DFT results

AgIn₃ (space group #187), (11-20) face, thickness t = 6.5 Å by DFT-PBEsol => theoretical bandgap 0.00 eV
CaLaCuGa, (110) film, about 10 Å thick by DFT-PBEsol => work function φ 3.05 eV
Cd₃ZnSTe₃ (space group #38), Zn_S⁰ defect, supercell of 32 atoms by DFT-r2SCAN => mean radial shift ⟨Δr⟩ of the defect's first neighbours (negative if inward) 0.261 Å, largest displacement magnitude among host-lattice atoms 0.562 Å
L12 TaRh3 (space group Pm-3m) by DFT-PBEsol => DOS within ~0.2 eV of EF 0.517 states/eV per atom, mean Fermi speed 5.390 10⁵ m/s
Sr₃Zn₃Si₂Ge (space group #155) by PET-OMat-S (machine-learned potential) => ΔEf -0.45 eV atom⁻¹
dhcp FeH (space group #194) by TM => DOS within ~0.4 eV of EF 0.530 states/eV per atom, spin polarization near EF -51.95 %, largest local magnetic moment (spin contribution) 2.358 μ_B
Ni3Si4 (space group C2/m) by DFT-HSE06 => DOS within ~0.4 eV of EF 0.243 states/eV per atom
Sn2Ge2S3Se5 (space group P3m1), neutral Sn-on-Ge antisite (next to 6 Se), 36-atom cell, from the pure elements by r²SCAN+D3(BJ) => formation energy E_f -0.75 eV
VSnO₄ (space group #109) by DFT-r2SCAN => a-axis lattice constant 6.513 Å, cell parameter along the c axis 6.196 Å, ρ 5.904 g/cm3, mean distance to the closest neighbouring atom 1.940 Å, smallest interatomic separation 1.915 Å
LaRuIn₄ (space group #51) by DFT-HSE06 => theoretical bandgap 0.00 eV
SnTe2 (space group Pa-3) by vdW-DF3-opt2 (remark: doubtful) => DOS within ~0.4 eV of EF 0.581 states/eV per atom
Hf₂ZrNbS₈ (space group #6), Vac_S⁰ defect (site 5 of 8), relative to the pure elements, supercell of 24 atoms by HSE06+D3(BJ) (remark: doubtful: it includes the strain energy of another functional's geometry) => formation energy E_f 4.26 eV
SrCa₂Mg₂Ga₂ (space group #166), (11-20) face, thickness t = 4.8 Å by r²SCAN+SOC (remark: doubtful: it includes the strain energy of another functional's geometry) => surface energy 0.66 J m-2
Al₂AsSb (space group #122) by SOGGA11-X => C13 47.70 GPa, C33 104.4 GPa, C44 51.93 GPa, ν (Hill average) 0.247, empirical Vickers hardness estimate 6.132 GPa
La₄H₃FCl₈ (space group #44) by rVV10 (remark: doubtful) => orientationally averaged effective hole mass (harmonic average) 4.134 mₑ
CoV (space group #221), (110) face, thickness t = 12.1 Å by N12 (remark: doubtful: it includes the strain energy of another functional's geometry) => surface energy 2.51 J m-2
Ba₂IrNiZn₆ (space group #166), (11-20) face, thickness t = 9.9 Å by r²SCAN+rVV10 => DOS within ~0.2 eV of EF 0.434 states/eV per atom
Li₂HfBr₆ (space group #162), 2D form, layer count 2 by HSEsol => electron affinity 3.66 eV
TiSiO4 (space group P63mc), (10-10) surface, 4.8 Å film by DFT-HSE06 => theoretical minimum direct energy gap 2.275 eV
MgLa₂FeSe₅S (space group #1) by DFT-PBEsol => cell volume per atom 22.2 Å³ per atom
MoPd₃ (space group #139) by MEAM (force field) => cell volume per atom 14.9 Å³ per atom
Al3PAs2 (space group Cmc21), (110) surface, 11.9 Å film by DFT-PBEsol => ionization energy 5.54 eV
Mg2Zn3S3Te2 (space group R3m), (11-20) surface, 8.2 Å film by DFT-PBEsol => surface energy 0.37 J m-2
CaNiO₃ (space group #167), (11-20) face, thickness t = 5.3 Å by r²SCAN+rVV10 (remark: doubtful: it includes the strain energy of another functional's geometry) => surface energy 1.23 J m-2
ilmenite-type ZnGeO3 (space group R-3), (10-11) surface, 12.4 Å film by DFT (LDA) => ionization energy 7.10 eV
Ti5Mo3C2N2 (space group C2), neutral Ti vacancy (site 1 of 4), 36-atom cell by HSEsol => DOS within ~0.4 eV of EF 0.360 states/eV per atom
Hf₆Fe₅Co (space group #71), (001) face, thickness t = 13.2 Å by DFT-PBEsol (remark: doubtful) => largest local magnetic moment (spin contribution) 0.441 μ_B
RuI3 (space group P-31m) by r²SCAN+D3(BJ) => a-axis lattice constant 6.823 Å, cell parameter along the c axis 6.511 Å
six-layer hexagonal BaRuO₃, Cu_Ru defect (site 2 of 2), 1 of 6 replaced by DFT-HSE06 => spin polarization near EF -38.62 %, total spin moment ms of the cell 1 μ_B, largest local magnetic moment (spin contribution) 1.662 μ_B
4Hb-TaS₂ (space group #194), 2D form, layer count 3 by DFT (LDA) => DOS within ~0.2 eV of EF 0.561 states/eV per atom
TiMoFe (space group Imma) by DFT-r2SCAN => a-axis lattice constant 5.038 Å, cell length b 5.115 Å, cell parameter along the c axis 6.701 Å, ρ 7.680 g/cm3, mean distance to the closest neighbouring atom 2.566 Å, average distance from Mo to its 6 nearest neighbors 2.476 Å
Zr₅AlPb₂ (space group #140), (101) face, thickness t = 7.4 Å by r²SCAN+rVV10 => work function φ 3.61 eV